According to PBE, the (11-20) surface of InGaAsSb (R3m) (6.4 Å film) (remark: doubtful: the gap is so narrow that the bands may be crossed or inverted) has a theoretical electronic band gap of 0.05 eV.
According to PBE, the (001) surface of Ta4C5 (I4/m) (8.8 Å film) has a theoretical electronic band gap of 0.00 eV.
At the PBEsol+D3(BJ) level, ordered MgS0.5Se0.5(11-20) (R3m) (8.3 Å thick film) shows a theoretical electronic band gap of 2.94 eV.
Experiment gives bulk Sb2Se3 (Pnma) a band gap of 1.2 eV (300 K). According to LDA, a sheet of Sb2Se3 (Pnma) (1 layer) has a theoretical electronic band gap of 0.75 eV.
At the HSE06@PBE level, aluminum orthotantalate(010) (C2/c) (5.0 Å thick film) shows a theoretical electronic band gap of 4.84 eV.
According to LDA, ZrWMo2Se2Te6 (Pm) has a theoretical electronic band gap of 0.00 eV.
When In (I4/mmm) is measured, the band gap is 0 eV (a metal, no gap). According to r²SCAN+SOC, indium metal (Im-3m) has a theoretical electronic band gap of 0.00 eV.
According to HSEsol, 4H-germanium has a theoretical electronic band gap of 0.58 eV.
At the PBE level, the (101) surface of ZnIn2 (I4/mcm) (8.7 Å film) shows a theoretical electronic band gap of 0.00 eV.
Experiment gives bulk InP (F-43m) a band gap of 1.35 eV (300 K). According to revPBE, the (110) surface of rock-salt InP (Fm-3m) (7.7 Å film) has a theoretical electronic band gap of 0.00 eV.
At the HSE06@PBE level, a nanosheet of ordered WS1.5Se0.5 (Cm) (layer count 1) shows a theoretical electronic band gap of 2.31 eV.
At the HSE06@PBE level, a sheet of Si3H (P-3m1) (1 layer) shows a theoretical electronic band gap of 1.51 eV.
As measured, bulk SiC (α, P63mc) has a band gap of 2.9 eV (indirect, approximate). According to PBE0@PBE, a nanosheet of carborundum (P-6m2) (layer count 1) has a theoretical electronic band gap of 4.02 eV.
At the revPBE+D3 level, a nanosheet of ordered InTe0.5Se0.5 (R3m) (layer count 1) shows a theoretical electronic band gap of 1.29 eV.
When bulk MgSiO3 (enstatite, Pbca) is measured, the band gap is 8.8 eV (300 K, normal-incidence specular reflectance). At the HSE06@PBE level, the (100) surface of MgSiO3 (C2/m) (15.5 Å film) shows a theoretical electronic band gap of 5.10 eV.
Experiment gives bulk Th2Cu (I4/mcm) a band gap of 0 eV (a metal, no gap). At the PBEsol level, the (101) surface plane of Th2Cu intermetallic (I4/mcm) (6.7 Å thick film) shows a theoretical electronic band gap of 0.00 eV.